Calculated properties

compound; symmetry; system; method; remark; result
beta-Sn3N4; P63/m; -3% biaxial strain in the (0001) plane; DFT-r2SCAN; doubtful; E_strain 22.45 meV atom⁻¹
MgZnSiO4; I212121; +3% shear strain between [010] and [100]; rigid-ion Morse (force field); -; "E_strain 2.184 meV atom⁻¹; shear stress component 2.028 GPa"
orthorhombic Fe3Co5 intermetallic; No. 25; +0.8% biaxial strain parallel to (010); PET-OMat-S (machine-learned potential); -; "E_strain 2.071 meV atom⁻¹; average in-plane normal stress (+ tensile, − compressive) 3.275 GPa"
rhombohedral tetraaluminium tricarbide; -; +1.6% equibiaxial strain in (0001), other strain components zero; PET-OMat-S (machine-learned potential); -; "E_strain 7.570 meV atom⁻¹; average in-plane normal stress (+ tensile, − compressive) 6.277 GPa"
aluminium nitride; -; +1.6% biaxial strain parallel to (10-10); DFT (LDA); -; "E_strain 6.573 meV atom⁻¹; average in-plane normal stress (+ tensile, − compressive) 6.518 GPa"
orthorhombic MnFeNi2 intermetallic; No. 44; +1.5% equibiaxial strain in (001), other strain components zero; MEAM (force field); -; "E_strain 5.758 meV atom⁻¹; average in-plane normal stress (+ tensile, − compressive) 5.122 GPa"
monoclinic zirconium tantalum carbide (Zr2Ta5C7); No. 12; +1.6% [001] uniaxial strain, lateral dimensions fixed; MACE-MPA-0 (machine-learned potential); -; "E_strain 5.986 meV atom⁻¹; uniaxial stress (+ tensile, − compressive) 10.09 GPa"
HfZrO4; Pmmn; +3% uniaxial strain along [010]; DFT-PBE; -; "E_strain 6.300 meV atom⁻¹; uniaxial stress (+ tensile, − compressive) 5.964 GPa"